DFT results

Q: What does r²SCAN+rVV10 give for Mn2PoTe (P-6m2, no. 187)?
A: The density is 7.36 g/cm³, the energy above competing phases is 3 meV/atom and the cohesive energy is 3.38 eV/atom.

Q: What does DFT (r2SCAN) give for BaPd4Ge4 (I4/m)?
A: The density is 7.89 g/cm³, the cohesive energy is 4.32 eV/atom and the states at Fermi level is 0.292 per eV per atom.

Measurements on Sr4OI6 (P63mc) find a density of 4.79 g/cm³ (hexagonal, directly measured density).
Q: What does r²SCAN+rVV10 give for Sr4OI6 (P6_3mc, no. 186)?
A: The density is 4.90 g/cm³, the energy above competing phases is -27 meV/atom and the cohesive energy is 3.95 eV/atom.

Q: What does DFT (r2SCAN) give for AlMg2Si2N5 (P1, no. 1)?
A: The density is 3.18 g/cm³, the energy above competing phases is 33 meV/atom and the cohesive energy is 5.42 eV/atom.

Task: estimate the DFT (r2SCAN) result for cubic Th3P4-type Ti3N4.
Answer: density 5.18 g/cm³ and cohesive energy 6.22 eV/atom

Task: estimate the DFT (r2SCAN) result for Rh5Mn3Sb2 (R-3m, no. 166).
Answer: density 10.08 g/cm³, energy above competing phases 23 meV/atom, cohesive energy 4.70 eV/atom and states at Fermi level 0.30 per eV per atom

Task: estimate the r²SCAN+D4 result for NbTeICl2 (P2/c, no. 13).
Answer: density 4.40 g/cm³ and energy above competing phases 44 meV/atom

Q: What does DFT (r2SCAN) give for Ag4La4O9 (Cm, no. 8)?
A: The density is 6.16 g/cm³, the energy above competing phases is 79 meV/atom and the cohesive energy is 5.30 eV/atom.

Q: What does DFT (r2SCAN) give for Cu5HgS4 (C2)?
A: The density is 6.20 g/cm³, the energy above competing phases is 32 meV/atom, the cohesive energy is 3.40 eV/atom and the states at Fermi level is 0.33 per eV per atom.

Task: estimate the r²SCAN+rVV10 result for Cs2Ba4I9 (P-1).
Answer: density 4.61 g/cm³, energy above competing phases 28 meV/atom and cohesive energy 3.48 eV/atom

Task: estimate the DFT-PBE result for Ti3Sc5C2 (P-3m1, no. 164).
Answer: density 3.62 g/cm³, energy above competing phases 38 meV/atom, cohesive energy 5.56 eV/atom and states at Fermi level 0.99 per eV per atom

Task: estimate the DFT (r2SCAN) result for Mn2Cl3 (F-43m, no. 216).
Answer: density 2.70 g/cm³ and cohesive energy 3.28 eV/atom